Calculated properties

RPBE ΔSCF on r2SCAN+rVV10 geometries gives an Ir atom (bonded to 9 C) of intact adsorbed (1,5-cyclooctadiene)(ethylcyclopentadienyl)iridium on Ir(111)-(2×2) with 0.25 ML of O in fcc sites (θ = 0.98 nm⁻²) (remark: not checked against measurements; less sure for a transition metal in a compound) a core-level Ir 4f7/2 binding-energy shift (relative to Ir bonded to 9 C in gaseous Ir(EtCp)(cod), after adding the adsorbate-free surface's work function) of 0.66 eV.
r2SCAN ΔSCF on r2SCAN+rVV10 geometries gives an Ir atom (in C10H14IrO4; bonded to 4 O, and to 2 O of the surface) of the adsorbed product of the step O-H* + Ir(acac)3 → O-Ir(acac)2* + Hacac on (-111)-oriented monoclinic HfO$_{2}$ after surface hydroxylation (2.3 × 10¹⁴ terminal and 2.3 × 10¹⁴ bridging OH groups/cm²) (θ = 0.76 nm⁻²) (remark: not checked against measurements; the product may have lower forms; less sure for a transition metal in a compound) a core-level Ir 4f7/2 binding-energy shift (relative to Ir bonded to 6 O in gaseous Ir(acac)3) of 0.18 eV, an initial-state part of the Ir 4f7/2 shift (relative to Ir bonded to 6 O in gaseous Ir(acac)3) of 0.95 eV and a final-state (screening) part of the Ir 4f7/2 shift (relative to Ir bonded to 6 O in gaseous Ir(acac)3) of -0.77 eV.